DFT results

Within r²SCAN, NbInSn (space group Cmcm, No. 63) is found to have a N(E) within ~0.2 eV of E_F of 0.338 states/eV per atom.

MgTa2Sn (space group P4/mmm, No. 123) was studied in SCAN, where its N(E) within ~0.2 eV of E_F equals 0.392 states/eV per atom and its average Fermi velocity equals 4.772 10⁵ m/s.